Calculated properties

Compound & Symmetry & Theory & Bulk modulus B [GPa] \\
\hline
Ag2CuSbS4 & I-4 & PET-OMAD-S (machine-learned potential) & 64 \\
Ir2RhZn & Pmm2 & DFT (PBEsol) & 278 \\
CuIn4Ni3 & Im-3m & DFT (PBEsol) & 130 \\
Pd3O8 & R-3 & SevenNet-l3i5 (machine-learned potential) & 92 \\
Al2CuW & P4/mmm & DFT (PBEsol) & 164 \\
C3NNb4 & P4/mmm & DFT (PBEsol) & 323 \\
AlI4LiNa2 & I4/mmm & PET-OMat-S (machine-learned potential) & 15 \\
ZnScTlSSe3 & P1 & SevenNet-l3i5 (machine-learned potential) & 22 \\
Al8CoTi2 & P4/mmm & MACE-MPA-0 (machine-learned potential) & 116 \\
Ga2RhRu & P4/mmm & r2SCAN meta-GGA & 222 \\
SSe2TeZn4 & R3m & DFT (PBEsol) & 62 \\
Ge2P3PbW6 & Cmm2 & PET-OMAD-S (machine-learned potential) & 157 \\
InLiS2 & P-4m2 & PET-OMat-S (machine-learned potential) & 39 \\
AlZnZr & I4mm & DFT (PBEsol) & 104 \\
AuY4Zn & P4/mmm & MACE-MPA-0 (machine-learned potential) & 53 \\
LiSb3Si2 & Imm2 & HISS & 46 \\
Co4Ge4LuY & Cmmm & PET-OMat-S (machine-learned potential) & 127 \\
Cs3FO4Te & P-43m & DFT (PBEsol) & 23 \\
F6HfHg & R-3 & DFT (PBEsol) & 5 \\
Al6AsSbTe4 & C2/m & DFT (PBEsol) & 66 \\
TiMoSi2 & Pmm2 & DFT (PBEsol) & 176 \\
BaIn2Te4 & P4/nbm & PET-OMAD-S (machine-learned potential) & 22 \\
AlBTe4Zn & I-4 & SevenNet-0 (machine-learned potential) & 32 \\
MgZn2Cl6 & C2/m & HSE06+D3(BJ) & 27 \\